Calculated properties

When the LiNbO₂(0001)/TiO₂(110) (P4₂/mnm) interface is calculated with r²SCAN+rVV10 with HSE06 band edges, the valence offset (film less substrate) is 3.05 eV and the conduction offset (film less substrate) is 2.03 eV.
We ran r²SCAN+rVV10 with HSE06 band edges on the YScO₃(001)/Cu₃NbSe₄(110) interface and found that its valence offset (film less substrate) is -1.72 eV and its conduction offset (film less substrate) is 2.44 eV.
We ran r²SCAN+rVV10 with HSE06 band edges on R-3m KLaTe2(10-14) on F-43m AgI(110) and found that its valence offset (film less substrate) is 0.33 eV and its conduction offset (film less substrate) is 0.02 eV.
When the MgGeP₂(001)/Ge(100) interface is calculated with r²SCAN+rVV10 with dielectric-dependent hybrid r²SCAN band edges (remark: this method missed its lab check), the valence offset (film less substrate) is -1.14 eV and the conduction offset (film less substrate) is 0.52 eV.
We ran hybrid DFT (HSE06) on the BeTe(100)/MgGeP₂(001) interface, lattice match 2 (remark: not checked against measurements) and found that its valence offset (film less substrate) is 0.77 eV and its conduction offset (film less substrate) is 1.06 eV.
When the hexagonal MoTe₂(0001)/Te(101̄0) interface is calculated with r²SCAN+rVV10 with HSE06 band edges, the valence offset (film less substrate) is -0.46 eV and the conduction offset (film less substrate) is 0.34 eV.
We ran r²SCAN+rVV10 with HSE06 band edges on the hexagonal BN(0001)/InP(110) interface and found that its valence offset (film less substrate) is -1.07 eV and its conduction offset (film less substrate) is 3.06 eV.
We ran r²SCAN+rVV10 with HSE06 band edges on R3c ZnSnO3(11-20) on Cc Ga2Se3(010) and found that its valence offset (film less substrate) is -2.37 eV and its conduction offset (film less substrate) is -1.28 eV.
We ran r²SCAN+rVV10 with HSE06 band edges on the SiC(110) (F4̄3m)/SrN₂O₆(110) interface and found that its valence offset (film less substrate) is 3.81 eV and its conduction offset (film less substrate) is 0.26 eV.
We ran r²SCAN+rVV10 with HSE06 band edges on the NiO(100)/TiO₂(100) (P4₂/mnm) interface and found that its valence offset (film less substrate) is 0.75 eV and its conduction offset (film less substrate) is 2.01 eV.
We ran r²SCAN+rVV10 with dielectric-dependent hybrid r²SCAN band edges on the ZnSnAs₂(110)/ZnGeAs₂(110) interface (remark: not checked against measurements) and found that its valence offset (film less substrate) is 0.02 eV and its conduction offset (film less substrate) is -0.33 eV.
We ran r²SCAN+rVV10 with HSE06 band edges on the SrAs(101̄0)/Te(101̄0) interface and found that its valence offset (film less substrate) is -0.46 eV and its conduction offset (film less substrate) is -0.30 eV.
We ran r²SCAN+rVV10 with HSE06 band edges on I4/m Ga2Te5(100) on Pnnm Bi2O2S(021) and found that its valence offset (film less substrate) is -0.57 eV.
When the AgAlSe₂(103)/AgAlS₂(103) interface is calculated with hybrid DFT (HSE06) (remark: not checked against measurements), the valence offset (film less substrate) is 0.58 eV and the conduction offset (film less substrate) is -0.30 eV.
When the Ta₃N₅(001)/GaSb(110) interface is calculated with r²SCAN+rVV10 with HSE06 band edges, the valence offset (film less substrate) is -1.79 eV and the conduction offset (film less substrate) is -0.17 eV.
When P4/nmm BiOF(001) on Pnma Ca2Si(001) is calculated with r²SCAN+rVV10 with HSE06 band edges, the valence offset (film less substrate) is -3.91 eV.
When P63/mmc InSe(0001) on Pnnm RuAs2(010) is calculated with r²SCAN+rVV10 with HSE06 band edges, the valence offset (film less substrate) is 0.15 eV and the conduction offset (film less substrate) is 0.27 eV.
We ran r²SCAN+rVV10 with HSE06 band edges on the YF₃(010)/Ba₂ZnN₂(001) interface and found that its valence offset (film less substrate) is -8.74 eV and its conduction offset (film less substrate) is 0.39 eV.
When the rhombohedral MoS₂(0001)/Ag₂ZnSiS₄(010) interface is calculated with r²SCAN+rVV10 with HSE06 band edges, the valence offset (film less substrate) is 1.03 eV and the conduction offset (film less substrate) is -0.54 eV.
When the BeTe(110)/cubic CdS(110) interface is calculated with r²SCAN+rVV10 with HSE06 band edges, the valence offset (film less substrate) is 1.22 eV.
We ran r²SCAN+rVV10 with HSE06 band edges on Pnma BaCO3(101) on P-3m1 Rb2PtC2(10-10) and found that its valence offset (film less substrate) is -3.32 eV and its conduction offset (film less substrate) is 1.46 eV.
When the Li₃TaO₄(001)/Si(100) interface is calculated with r²SCAN+rVV10 with HSE06 band edges, the valence offset (film less substrate) is -4.42 eV and the conduction offset (film less substrate) is 0.62 eV.
When the MoO₃(100)/CdP₂(100) interface is calculated with r²SCAN+rVV10 with HSE06 band edges, the valence offset (film less substrate) is -1.77 eV and the conduction offset (film less substrate) is -0.69 eV.
When the La₂SiO₅(100)/Lu₂O₃(100) interface is calculated with r²SCAN+rVV10 with HSE06 band edges, the valence offset (film less substrate) is -0.32 eV and the conduction offset (film less substrate) is 0.20 eV.